Simulation summary

Calculations on Ba₂VSe₄ (No. 11) with r²SCAN+rVV10 yield an energy above hull of 3 meV/atom, a cohesive energy of 4.63 eV/atom and a density of 5.06 g/cm³.
With HSE06, we obtain for Na₂LaCeTi₄O₁₂ (No. 5) a sizes of the largest moments within atomic spheres (Ce) of 0.92 μB.
Calculations on Y₃AgSiSe₇ (No. 173) with r2SCAN yield a nearest neighbours (Si–Se) of 2.25 Å, a nearest neighbours (Ag–Se) of 2.53 Å and a nearest neighbours (Y–Se) of 2.91 Å.
With r2SCAN, we obtain for Zr₂RhIrBi₂ (No. 6) an energy above hull of 0.0 meV/atom, a cohesive energy of 5.56 eV/atom, a density of 11.21 g/cm³ and a formation energy with spin-orbit coupling of -0.757 eV/atom.
With r²SCAN+rVV10, we obtain for Cs₂TlLaO₄ (No. 82) a field gradient Vzz (O) of 8.97 ×10²¹ V/m², a field gradient's asymmetry (O) of 0.31, a quadrupole coupling size (O) of 5.55 MHz and a highest NQR line (O) of 1.64 MHz.
Calculations on K₂ZnGe₂O₆ (No. 20) with HSE06 yield a calculated band gap of 4.8 eV.
With r2SCAN, we obtain for Zr₂Pd₉In (No. 107) an interband ε2 (3 eV) of 18 and an interband ε2 (5 eV) of 7.6.
With r2SCAN, we obtain for ScAg₃ (No. 223) a formation energy of -0.2 eV/atom.
Calculations on PbSn₂Se₃ (No. 164) with r²SCAN+rVV10 yield a states at the Fermi level of 0.008 per eV per atom.
Calculations on Ba₂Pd₆ZnP (No. 166) with r2SCAN yield an interband ε2 (0.5 eV) of 24, an interband ε2 (0.75 eV) of 20, an interband ε2 (1 eV) of 30, an interband ε2 (1.25 eV) of 27, an interband ε2 (1.5 eV) of 24 and an interband ε2 (2 eV) of 18.
Calculations on RhGeO₄ (No. 65) with r2SCAN yield a magnetic moment of 0.0 μB/atom.
Calculations on CmCoH6 (R-3m) with r2SCAN yield a calculated band gap with spin-orbit coupling of 1.02 eV.
Calculations on C₁₂H₂₄Cl₂N₄NiO₁₈Sr₂ (No. 2) with HSE06 yield a calculated least direct gap of 3.84 eV.
Calculations on Cs₂YbMgBi₂ (No. 115) with r²SCAN+rVV10 yield a calculated least direct gap of 0.15 eV and a calculated band gap with spin-orbit coupling of 0.00 eV.
Calculations on Sr₂BiAlO₆ (No. 14) with r2SCAN yield an elastic constant (C46) of 4.8 GPa.
Calculations on SrInIrO₆ (No. 163) with r2SCAN yield an elastic constant (C11) of 183 GPa, an elastic constant (C12) of 109 GPa, an elastic constant (C13) of 57.5 GPa, an elastic constant (C33) of 79.8 GPa, an elastic constant (C44) of 39.5 GPa and an elastic constant (C15) of 13.9 GPa.
With r²SCAN+rVV10, we obtain for Cs₂La₂HfSe₆ (No. 12) a mean Bader basin volume (Cs) of 39.1 Å³, a mean Bader basin volume (La) of 22.2 Å³, a mean Bader basin volume (Hf) of 13.6 Å³ and a mean Bader basin volume (Se) of 39.0 Å³.
Calculations on BaSe₃ (No. 113) with r²SCAN+rVV10 yield a distance to the next valence band of 0.00 eV.
Calculations on BaLaZn₂Si₂ (No. 164) with r2SCAN yield a wavelength (dip in reflectance) of 490 nm and a reflectance (dip in reflectance) of 38 %.
Calculations on TlMn(CO₃)₂ (No. 2) with HSE06 yield a sizes of the largest moments within atomic spheres (Mn) of 3.40 μB.
With r2SCAN, we obtain for Mn2CoGaC (P4/mmm) a wavelength (dip in reflectance) of 510 nm and a reflectance (dip in reflectance) of 35 %.
Calculations on C₈H₁₁Br₃Ti (No. 2) with r²SCAN+rVV10 yield a hole mass (at 2° from a) of 1.9 m_e, a hole mass (at 7° from the normal to the ab plane) of 14 m_e and a hole mass (at 13° from the normal to the ac plane) of 41 m_e.
Calculations on Nb₂Te₃ (No. 11) with r2SCAN yield an elastic constant (C11) of 67.8 GPa, an elastic constant (C12) of 25.5 GPa, an elastic constant (C13) of 27.8 GPa, an elastic constant (C22) of 113 GPa, an elastic constant (C23) of 42.3 GPa and an elastic constant (C33) of 107 GPa.
Calculations on Ni₇Sn₈ (No. 10) with r2SCAN yield a calculated band gap of 0.0 eV.